Task: estimate the SevenNet-0 (machine-learned potential) result for Cu2NI (P-6m2).
Answer: heat of formation 0.79 eV/atom

Task: estimate the r2SCAN meta-GGA result for Cu2GePbP4 (I-4).
Answer: heat of formation 0.02 eV/atom

Task: estimate the r2SCAN meta-GGA result for Sr3TeS6 (C2/m).
Answer: heat of formation -1.25 eV/atom

Task: estimate the MS-PBEl result for Ti3Pb (I4/mmm) (remark: doubtful: it includes the strain energy of another functional's geometry).
Answer: heat of formation -0.13 eV/atom

Task: estimate the AM05 result for AlAgRu3Mo3 (Pmm2) (remark: doubtful: it includes the strain energy of another functional's geometry).
Answer: heat of formation 0.19 eV/atom

Q: What does HSE06 hybrid DFT give for BeHg4Se2Te3 (R3m) (remark: doubtful: it includes the strain energy of another functional's geometry)?
A: The heat of formation is -0.25 eV/atom.

Q: What does MACE-MPA-0 (machine-learned potential) give for 1T-niobium diselenide (remark: doubtful: it includes the strain energy of another functional's geometry)?
A: The heat of formation is -0.81 eV/atom.

Q: What does GGA-PBEsol give for Ta6Te (C2/c)?
A: The heat of formation is 0.11 eV/atom.

Q: What does rev-vdW-DF2 give for In2TeSe (P3m1)?
A: The heat of formation is -0.37 eV/atom.

Task: estimate the r2SCAN meta-GGA result for In2Ga3Sb5 (Cm).
Answer: heat of formation -0.22 eV/atom

Q: What does LAK give for SnAl2Co2 (P-3m1) (remark: doubtful: it includes the strain energy of another functional's geometry)?
A: The heat of formation is 0.00 eV/atom.

Task: estimate the GGA-PBEsol result for Cu4AuRu (Pmmm).
Answer: heat of formation 0.16 eV/atom